First-principles data

We ran r2SCAN on ErRhGe (Pnma, No. 62) and found that its Bader partial charge averaged over Er sites is 1.60 e, its Bader partial charge averaged over Rh sites is -1.07 e and its Bader partial charge averaged over Ge sites is -0.54 e.
We ran r2SCAN on Au3In2Ga (Cmcm) and found that its reflectance at 450 nm is 77 %, its reflectance at 550 nm is 76 %, its reflectance at 633 nm is 75 % and its reflectance at 650 nm is 75 %.
When Sc₂WSi₂ (P4/mbm, No. 127) is calculated with r2SCAN, the scandium 3d occupation number per atom is 1.9, the scandium 3d band centre (filled states only, Fermi level at zero) is -1.89 eV, the tungsten 5d occupation number per atom is 5.2, the tungsten 5d band centre (filled states only, Fermi level at zero) is -1.54 eV, the silicon 3p occupation number per atom is 3.1 and the silicon 3p band centre (filled states only, Fermi level at zero) is -2.91 eV.
When Cu₅Te₂Se₂ (C2/m, No. 12) is calculated with r2SCAN, the average QTAIM atomic volume of Cu is 13.8 Å3, the average QTAIM atomic volume of Te is 31.6 Å3 and the average QTAIM atomic volume of Se is 25.2 Å3.
We ran r2SCAN on Ni3GeS (Pmc21) and found that its width of the hyperbolic region is 0.00 eV and its mean ε2 over 800–2500 nm (interband only, no Drude term) is 37.
When CaAuAl4 (Cmcm) is calculated with r2SCAN, the E_form is -0.40 eV per atom.
We ran r2SCAN on PrFeGe₃ (I4mm, No. 107) and found that its praseodymium 5d occupation number per atom is 2.3, its praseodymium 5d band centre (filled states only, Fermi level at zero) is -2.97 eV, its iron 3d occupation number per atom is 7.0, its iron 3d band centre (filled states only, Fermi level at zero) is -2.09 eV, its germanium 4s occupation number per atom is 1.5 and its germanium 4s band centre (filled states only, Fermi level at zero) is -8.52 eV.
We ran r2SCAN on Sc4Ta2In3C3 (C2/c) and found that its DOS(E_F) is 0.47 per eV per atom.
We ran r²SCAN+rVV10 shifted to the HSE06 gap on RaGa2Te4 (I422) and found that its refractive index in the long-wavelength limit is 2.69, its clamped-ion dielectric permittivity ε(∞) is 7.25, its refractive index at a wavelength of 589 nm is 3.07, its static electronic birefringence is 0.253, its refractive-index anisotropy at 589 nm is 0.333 and its E_onset (direct absorption, α = 1/μm) is 2.36 eV.
When Y₃GaSn₂ (Pnma, No. 62) is calculated with r2SCAN, the volume per atom is 26.5 Å3/atom.
When RbInS₂ (I4/mcm, No. 140) is calculated with HSE06, the calculated E_g (direct) is 3.28 eV and the calculated electronic band gap E_g with SOC included is 3.25 eV.
When Sc6SiBi2 (P-62m) is calculated with r2SCAN, the minimum scandium–silicon bond distance d_min is 2.74 Å and the minimum scandium–bismuth bond distance d_min is 2.99 Å.
We ran r2SCAN on NaEuVO₄ (Cmcm, No. 63) and found that its volume per atom is 14.8 Å3/atom.
When La₂ScRh₄Si₃ (P-4m2, No. 115) is calculated with r2SCAN, the modulus of elasticity in shear is 50.1 GPa, the modulus of elasticity in tension is 134 GPa, the Poisson coefficient is 0.34, the mass density is 7.42 g/cm^3, the bulk modulus is 137 GPa and the universal elastic anisotropy (A_U) is 0.19.
We ran r²SCAN+rVV10 on La4AsP3 (Cmmm) and found that its calculated energy band gap is 0.00 eV.
When CrSn₂O₅ (P-1, No. 2) is calculated with r²SCAN+U, the 24 component of the elastic stiffness tensor in Voigt notation is 26.5 GPa, the 25 component of the elastic stiffness tensor in Voigt notation is -6.2 GPa, the 26 component of the elastic stiffness tensor in Voigt notation is 11.6 GPa, the 34 component of the elastic stiffness tensor in Voigt notation is 0.5 GPa, the 35 component of the elastic stiffness tensor in Voigt notation is 4.8 GPa and the 36 component of the elastic stiffness tensor in Voigt notation is 4.1 GPa.
We ran r2SCAN on Ti₈CoCu₃ (P4/mmm, No. 123) and found that its bare plasma frequency ω_pl is 3.21 eV, its r.m.s. Fermi speed is 3.28 ×10⁵ m/s, its ρλ is 16.8 ×10⁻¹⁶ Ω m², its minimum unscreened plasma frequency is 1.79 eV, its maximum plasma frequency is 3.72 eV and its ρ_0λ along the best axis is 12.3 ×10⁻¹⁶ Ω m².
We ran r²SCAN+U on Mg₄Mo₃O₁₂ (Pnma, No. 62) and found that its Bader partial charge averaged over Mg sites is 1.77 e, its Bader partial charge averaged over Mo sites is 2.66 e and its Bader partial charge averaged over O sites is -1.25 e.
When Sn2VI6 (C2/m) is calculated with r²SCAN+U+rVV10, the spin splitting between the valence band edges is 0.23 eV and the spin splitting between the conduction band edges is 0.02 eV.
We ran r2SCAN on CoRh₄Ge₂ (R-3m, No. 166) and found that its cobalt 3d occupation number per atom is 7.6, its cobalt 3d band centre (filled states only, Fermi level at zero) is -2.11 eV, its rhodium 4d occupation number per atom is 8.4, its rhodium 4d band centre (filled states only, Fermi level at zero) is -2.61 eV, its germanium 4s occupation number per atom is 1.4 and its germanium 4s band centre (filled states only, Fermi level at zero) is -9.57 eV.
We ran r2SCAN on Tl₄PbCdO₈ (R3m, No. 160) and found that its DOS(E_F) is 0.046 per eV per atom.
When Sc₄PTe₂S (P2/m, No. 10) is calculated with r2SCAN, the 11 component of the elastic stiffness tensor in Voigt notation is 152 GPa, the 12 component of the elastic stiffness tensor in Voigt notation is 40.1 GPa, the 13 component of the elastic stiffness tensor in Voigt notation is 52.8 GPa, the 22 component of the elastic stiffness tensor in Voigt notation is 154 GPa, the 23 component of the elastic stiffness tensor in Voigt notation is 53.6 GPa and the 33 component of the elastic stiffness tensor in Voigt notation is 149 GPa.
We ran r²SCAN+U+rVV10 on FeSb₂O₃Br₂ (P-1, No. 2) and found that its minimum antimony–oxygen bond distance d_min is 2.02 Å, its minimum iron–oxygen bond distance d_min is 2.05 Å, its minimum iron–bromine bond distance d_min is 2.57 Å and its minimum antimony–bromine bond distance d_min is 2.81 Å.
When Rb₂Ni₂PuS₄ (C2/m, No. 12) is calculated with r2SCAN, the magnetisation μ_0M is 0.11 T and the spin polarisation P(E_F) is 100 %.